Simulation summary

homogeneous gas-phase protolytic reaction between Si(OCH<sub>3</sub>)<sub>4</sub> and HBr producing SiBr(OCH<sub>3</sub>)<sub>3</sub> and CH<sub>3</sub>OH
functional: transition-state theory with Eckart tunneling on ωB97M-V//ωB97X-D3(BJ)
remark: this method missed its lab check on rates
log10(k<sub>∞</sub>/k<sub>coll</sub>) at 100 °C: -14.7
log10(k<sub>∞</sub>/k<sub>coll</sub>) at 200 °C: -12.5
log10(k<sub>∞</sub>/k<sub>coll</sub>) at 300 °C: -11.0
log10(k<sub>∞</sub>/k<sub>coll</sub>) at 400 °C: -10.0

gas-phase ligand-exchange reaction SiF<sub>2</sub>(CH<sub>3</sub>)<sub>2</sub> + Al(CH<sub>3</sub>)<sub>3</sub> → SiF(CH<sub>3</sub>)<sub>3</sub> + Al(CH<sub>3</sub>)<sub>2</sub>F
functional: transition-state theory with Eckart tunneling on ωB97M-V//ωB97X-D3(BJ)
remark: not checked against measurements
log10(k<sub>∞</sub>/k<sub>coll</sub>) at 100 °C: -14.1
log10(k<sub>∞</sub>/k<sub>coll</sub>) at 200 °C: -12.4
log10(k<sub>∞</sub>/k<sub>coll</sub>) at 300 °C: -11.3
log10(k<sub>∞</sub>/k<sub>coll</sub>) at 400 °C: -10.5